Calculated properties

compound, symmetry, theory, calculated band gap [eV]
Cu2ZrSe2Te, Imm2, HSE06 hybrid DFT, 1.13